Simulation summary

MACE-MPA-0 (machine-learned potential) gives Ta3FePd in Cmme a bulk modulus of 206 GPa. MACE-MPA-0 (machine-learned potential) predicts that tetragonal Hf3FeRh2 intermetallic in P4/mmm has a bulk modulus of 158 GPa. SevenNet-l3i5 (machine-learned potential) gives cubic PdPt3Al8 intermetallic in Pm-3m a bulk modulus of 127 GPa. HSE06 gives tetragonal Zr2MnZn intermetallic in P4/mmm a bulk modulus of 130 GPa. MACE-MPA-0 (machine-learned potential) predicts that orthorhombic tin silicide (SnSi5) in Fmm2 has a bulk modulus of 65 GPa. PBEsol predicts that cubic NbIr2 intermetallic in Fd-3m has a bulk modulus of 309 GPa. rev-vdW-DF2 predicts that trigonal gallium scandium nitride (GaScN2) in P-3m1 has a bulk modulus of 168 GPa. AM05 predicts that Be4FeSn in F-43m has a bulk modulus of 156 GPa. HSE06 predicts that orthorhombic TiPt3Ag2 intermetallic in Cmmm has a bulk modulus of 165 GPa. PBEsol predicts that orthorhombic Al5Sc3 intermetallic in Cmmm has a bulk modulus of 84 GPa. vdW-DF-C09 gives cubic LaCu5 intermetallic in F-43m a bulk modulus of 126 GPa. SevenNet-l3i5 (machine-learned potential) gives Ba2TiO3H in Immm a bulk modulus of 84 GPa. MEAM (force field) gives Cr5Co in Cmmm a bulk modulus of 188 GPa. EAM (force field) predicts that monoclinic CoCu2 intermetallic in P2_1/m (remark: not the ground state) has a bulk modulus of 127 GPa. r2SCAN predicts that Pt4CuAl3 in P2/m has a bulk modulus of 206 GPa. MACE-MPA-0 (machine-learned potential) gives monoclinic Fe2Pd8Ni intermetallic in C2/m a bulk modulus of 163 GPa.